Computed values

crystal & space group & case & theory & remark & result \\
\hline
CaLa2AlO & P4/mmm & - & DFT (r2SCAN) & - & density 4.876 g/cm³; mean distance to the nearest neighbour 2.668 Å; lattice constant a 5.065 Å; lattice constant c 4.791 Å; mean distance from the La site to its 2 nearest neighbours 2.532 Å \\
TaV2N3 & P63mc & - & DFT (PBEsol) & - & density of states within about 0.4 eV of the Fermi level 0.538 states/eV per atom; shear modulus (Hill average) 63.47 GPa; Young's modulus (Hill average) 175.8 GPa; elastic constant C11 319.3 GPa; elastic constant C12 183.0 GPa; elastic constant C13 207.6 GPa \\
wurtzite MgTe & P63mc & at 1 GPa & DFT (r2SCAN) & without LO-TO splitting & top optical phonon 274 cm⁻¹ \\
Ir$_2$HfSi$_2$ & I4/mmm & - & hybrid DFT (HSE06) & - & calculated band gap 0.00 eV \\